[DFT-r2SCAN] CrMg2N4Ta [#10], neutral missing nitrogen atom (v_{N}), N-rich growth, Wyckoff site 2m at (0.25, 0, 0.73): defect formation energy without geometry optimisation = 3.28 eV
[r2SCAN+U+rVV10] C3H9F6N3O2V2 (110) [#17], top layer HF, then HF and H2F: filled surface-state position with respect to the VB maximum = 0.47 eV, energy of the lowest unoccupied surface state below the CBM = 0.31 eV, directionally averaged tensile surface stress = -0.1 N/m